Simulation summary

clean Ru(0001), bis(ethylcyclopentadienyl)ruthenium adsorbed on a full inhibitor layer of 1,3-diisopropylimidazol-2-ylidene (bound by IiPr → C9H15N2* + ½ H2; 1.9 per nm²), less one molecule per cell,, 1.57 nm² periodic slab, gas held at 10 Pa by transition-state theory on optB88-vdW//r2SCAN+rVV10 (remark: not checked against measurements; with estimated vibrations) → log10 of the equilibrium fractional coverage by the intact molecule, ignoring reactions (250 °C) -4.2
hydroxylated monoclinic HfO2(-111), with 2.3 terminal OH and 2.3 bridging OH per nm², Mo(CO)6 adsorbed, 1.31 nm² cell, gas at 10 Pa by transition-state theory on optB88-vdW//r2SCAN+rVV10 (remark: not checked against measurements) → log10 of the equilibrium fractional coverage by the intact molecule, ignoring reactions (250 °C) -6.1
clean W(110), TaCl5 adsorbed on a full inhibitor layer of butanethiol (bound by BuSH → C4H9S* + ½ H2; 6.1 per nm²), less one molecule per cell,, 1.48 nm² periodic slab, gas held at 10 Pa by transition-state theory on rev-vdW-DF2//r2SCAN+rVV10 (remark: not checked against measurements; it binds more strongly between the inhibitors; rates may be too high at low temperature; the adsorbed precursor is ionized, so this holds only at about one per cell; the reference layer relaxed to a lower form; with estimated vibrations) → log10 of the equilibrium fractional coverage by the intact molecule, ignoring reactions (400 °C) -7.3
bare Rh(111), HfCl4 adsorbed on a full inhibitor layer of aniline (bound by aniline → C6H6N* + ½ H2; 3.0 per nm²), 0.99 nm² cell, gas at 10 Pa by transition-state theory on r2SCAN+rVV10 (remark: not checked against measurements; r2SCAN+rVV10's magnetism here may be an artefact; with estimated vibrations) → log10 of the equilibrium fractional coverage by the intact molecule, ignoring reactions (250 °C) -3.7